Calculations on Ag1 Ba2 In3 Pt4 (space group P-4m2) with r2SCAN yield a σ_abs/V for a small spherical nanoparticle in water at λ = 400–700 nm of 25 μm²/μm³ and a σ_abs/V for a small spherical nanoparticle in water at λ = 700–1350 nm of 6.1 μm²/μm³.

Calculations on PbC₁₂N₄H₁₀Br₂ (space group P-1) with HSE06 yield a theoretical band-gap energy of 2.49 eV.

With r²SCAN + SOC, we obtain for Ba1 O8 Os1 Sr2 (space group P2/m) a spin-splitting energy ΔE (VB) of 0.00 meV, a k-linear spin-splitting coefficient of the valence band of 0.00 eV Å, a SOC-induced conduction-band spin splitting of 0.00 meV and a spin-splitting parameter α of the conduction band of 0.00 eV Å.

Calculations on Cs1 Ir1 Rh1 Sb2 (space group I-4m2) with r²SCAN+rVV10 yield an electronic DOS at the Fermi energy of 0.28 per eV per atom.

With r2SCAN, we obtain for B1 Sn1 Zr3 (space group Cmcm) an elastic stiffness constant C11 of 201 GPa, an elastic stiffness constant C12 of 91.3 GPa, an elastic stiffness constant C13 of 77.2 GPa, an elastic stiffness constant C22 of 161 GPa, an elastic stiffness constant C23 of 71.3 GPa and an elastic stiffness constant C33 of 264 GPa.

Calculations on Fe1 Ni2 (space group C2/m) with r2SCAN yield a number of 3d electrons per iron atom in filled states of 6.7, a mean energy of the filled iron 3d states measured from the Fermi level of -3.28 eV, a number of 3d electrons per nickel atom in filled states of 8.8 and a mean energy of the filled nickel 3d states measured from the Fermi level of -2.37 eV.

With r2SCAN, we obtain for Au1 O8 P2 Ru1 (space group P-1) a splitting between the top valence band and the next same-spin band of 0.12 eV.

Calculations on Sc6C2S (space group P-31m) with r2SCAN yield an ε_2 at 0.5 eV excluding the intraband (Drude) term of 17, an ε_2 at 0.75 eV excluding the intraband (Drude) term of 29, an ε_2 at 1 eV excluding the intraband (Drude) term of 24, an ε_2 at 1.25 eV excluding the intraband (Drude) term of 18, an ε_2 at 1.5 eV excluding the intraband (Drude) term of 13 and an ε_2 at 2 eV excluding the intraband (Drude) term of 7.1.

With r2SCAN, we obtain for Ag1 Ir3 Sc4 (space group R-3m) a N(E_F) with SOC of 0.55 per eV per atom.

Calculations on Nb1 O9 Rb1 Ti3 (space group Pmn2₁) with r2SCAN yield a formation energy from the elements of -3.13 eV atom⁻¹.

Calculations on Cl6 In1 Na2 Tb1 (space group R3) with r²SCAN+rVV10 yield a formation energy from the elements of -2.12 eV atom⁻¹.

Calculations on Sc2 Te3 (space group C2/c) with r²SCAN+rVV10 yield an electron DOS mass m_de of 0.52 m_e, a N_c at 300 K of 9.3e+18 cm⁻³, an E_CB2 − E_CB1 of 0.84 eV, a hole effective mass m_h* of 0.25 m_e, a valence band DOS mass of 0.26 m_e and an effective density of states in the valence band at 300 K of 3.2e+18 cm⁻³.